First-principles data

α-cristobalite SiO2(101) with 4.9 single silanols per nm², etch step (*O)2TiF2 + HF(g) + H2O(g) → (*O)TiF3 + *OH + H2O(g) (HF breaking the Ti-O back bond, with H2O as the proton's relay; once the site has reacted with 1 HF; Ti in place of the reacting Si atom; the site also has a dative bond to *OH), 1.63 nm² cell by r2SCAN+rVV10 (remark: not checked against measurements; other bonds change too) -> reaction energy (from the separated reactants to the separated products, at the best site found) -0.59 eV